Simulation summary

Experiment gives Al2Te3 (hexagonal, P63mc) a band gap of 2.3 eV. Within HSE06, aluminum telluride (Al₂Te₃) [I4₁md] is found to have a calculated energy gap of 2.31 eV. Pb₇S₃Se₃Te [R3m] ((0001) plane strained biaxially by +1%) was studied in PBEsol, where its V/N equals 28.1 A^3/atom. Within PBEsol, Ba2Pd2Ag [C2/c] is found to have a V/N of 25.5 A^3/atom. BaPdSn₂ [Cmcm] was studied in HSE06, where its V/N equals 27.9 A^3/atom. Nb₁₀Ta [C2/m] (10 GPa) was studied in r2SCAN, where its lattice parameter a equals 16.56 Å, its b lattice parameter equals 3.242 Å, its c equals 7.246 Å, its ρ equals 9.815 g/cm3, its average nearest-neighbour interatomic distance equals 2.801 Å and its shortest Nb–neighbor distance in the first coordination shell equals 2.793 Å. ordered Mg₀.₅Hg₀.₅S [Cm] ((001) plane strained biaxially by +2%) was studied in r2SCAN, where its elastic strain energy equals 3.765 meV per atom and its average in-plane stress (σxx + σyy)/2 (tensile > 0) equals 1.260 GPa. Ca₂GaSe₄ [P2₁/c] was studied in r2SCAN, where its me* equals 0.51 m₀. NiPd3InSn [P3m1] was studied in OFR2, where its near-Fermi-level density of states (DOS, window half-width ≈ 0.2 eV) equals 0.471 states/eV per atom.